Computed values

Within DFT-r2SCAN, Co3In4 (space group R-3m) is found to have a Co 3d projected DOS at the Fermi level (states/eV per Co atom) of 1.03, an In 5s projected DOS at the Fermi level (states/eV per In atom) of 0.033 and an In 5p projected DOS at the Fermi level (states/eV per In atom) of 0.16.

Fe4CoIr5 (space group Pmmm) was studied in DFT-r2SCAN, where its Fe 3d projected DOS at the Fermi level (states/eV per Fe atom) equals 0.27, its Co 3d projected DOS at the Fermi level (states/eV per Co atom) equals 0.54 and its Ir 5d projected DOS at the Fermi level (states/eV per Ir atom) equals 0.50.